DFT results

delafossite silver indium oxide (011̄5) surface (No. 166), terminated by half a layer of Ag, with O beneath, from the bulk band edges
functional: DFT-HSE06
electron affinity: 4.12 eV

Cu3GaAl2Se6 (C2), Al vacancy, site 2a at 0 0.5 0, in the growth that favours it most
functional: r2SCAN with HSE06 band edges
remark: further charges may be stable
formation energy with Fermi level in mid gap: 1.42 eV